crystal	symmetry	system	functional	remark	EA [eV]
ZrSnTe4	Imma	(110) surface, 8.4 Å film	r²SCAN+SOC	-	5.4
HfSn3S4Se4	Cm, No. 8	free-standing 2D crystal, 2-layer	HSE06+D3	-	5.6
strontium hexafluorotitanate(11-20)	R-3m, No. 166	7.2 Å slab	DFT-HSE06	-	4.0
C3NH5Br	-	I substituting for Br in a sheet, 25% I	PBEsol+D3(BJ)	doubtful	3.1
vacancy-ordered double perovskite cesium hexabromotellurate(111)	-	18.8 Å slab	DFT (LDA)	-	4.0
NbVO5(100)	P4/nmm, No. 129	16.9 Å slab	HSEsol	-	5.5
Bi3InTe6(010)	Cmc21, No. 36	7.6 Å slab	DFT (LDA)	-	4.6
scandium niobate(110)	C2/m, No. 12	3.7 Å slab	HISS+SOC	-	2.3
indium sulphide	Cm, No. 8	free-standing 2D crystal, 2-layer	r²SCAN+D3(BJ)	doubtful	5.3
GeSiS3	P21/c, No. 14	free-standing 2D crystal, 1-layer	rVV10	-	3.7
Ni2PtF8	-	thin (001)-oriented layer, with a thickness of about 8 Å, orientation given in the ordered crystal's own axes	DFT-PBEsol	not the ground state	6.2
silver metaborate(001)	C2/c, No. 15	5.7 Å slab	HSE12	-	3.3